Formula & Symmetry & Method & Reuss bulk modulus at 300 K by r2SCAN [GPa] \\
\hline
Ge$_{2}$Ni$_{4}$Sc$_{3}$Si$_{2}$ & Immm, #71 & r²SCAN, Reuss's bound at 300 K & 137.8 \\
EuLiSn & Pnma, #62 & r²SCAN, Reuss's bound at 300 K & 32.8 \\
BeS$_{4}$Zn$_{3}$ & I$\bar{4}$2m, #121 & r²SCAN, Reuss's bound at 300 K & 80.2 \\
Zr3Cu4Si4 & Immm & r²SCAN, Reuss's bound at 300 K & 149.2 \\
HfNaO$_{4}$Sc & Pmc2$_{1}$, #26 & r²SCAN, Reuss's bound at 300 K & 118.4 \\
GaPSi & Imm2, #44 & r²SCAN+rVV10, Reuss's bound at 300 K & 88.3 \\
Co$_{2}$FeGa & Fm$\bar{3}$m, #225 & r²SCAN, Reuss's bound at 300 K & 187.3 \\
BeCd$_{3}$Se$_{4}$ & I$\bar{4}$2m, #121 & r²SCAN, Reuss's bound at 300 K & 55.8 \\
N$_{4}$Sc$_{5}$ & R$\bar{3}$m, #166 & r²SCAN, Reuss's bound at 300 K & 146.9 \\
N$_{3}$Sc$_{2}$Zr & I4/mmm, #139 & r²SCAN, Reuss's bound at 300 K & 223.5 \\
AgPm$_{2}$ & P4/mmm, #123 & r²SCAN, Reuss's bound at 300 K & 44.8 \\
BaO$_{8}$V$_{3}$ & P2$_{1}$/m, #11 & r²SCAN, Reuss's bound at 300 K & 65.1 \\